With r²SCAN, we obtain for PtIrTeSe<sub>3</sub> [Pm, no. 6] a calculated band gap of 0.09 eV.